Simulation summary

## Zr₃SiC in #221
MACE-MPA-0 (machine-learned potential) results
atomic volume: 17.8 A^3/atom

## Sr₃OS₂ in #164
PBEsol results
compression modulus: 61 GPa

## LaNiBi in F-43m
PBEsol results
atomic volume: 24.3 A^3/atom

## Hg₅Mg₂STe₆ in #160
PET-OMat-S (machine-learned potential) results
remark: without LO-TO splitting
maximum zone-center phonon frequency (no LO-TO splitting): 339 1/cm